Computed values

According to r²SCAN+rVV10, the band of the C-C stretch of CH bonded to two C and Hf (mixed with the bend of CH bonded to two C and Hf; the 2nd highest in wavenumber of 3 such; 6 modes per cell) at the reacting site after the step N-H* + Hf(MeCp)2Me(OMe) → N-Hf(MeCp)2(OMe)* + CH4 on β-Si$_{3}$N$_{4}$(0001) with NH$_{2}$ and NH coverages of 6.0 and 6.0 nm⁻² (supercell cross-section 1.5 nm²) (remark: the product may have lower forms) has a mean bond distance of the stretching bonds of 1.414 Å, a bond-projected interatomic force constant in Cartesian coordinates of 29.3 eV/Å² and a weight of the assigned motion in the band of 52 %. According to r²SCAN+rVV10, the band of the Si-H stretch of SiH bonded to Ge and two Si (one mode per cell) at the reacting site after the step Cl* + H* → HCl(g) (with one atom from each of two neighbouring top atoms that aren't dimerised (SiH-Cl and GeH-H); each site atom also has an outer H) on otherwise H-terminated Si(001)-2×1 (supercell cross-section 2.4 nm²) (remark: the product may have lower forms) has a mean bond distance of the stretching bonds of 1.492 Å and a bond-projected interatomic force constant in Cartesian coordinates of 16.2 eV/Å².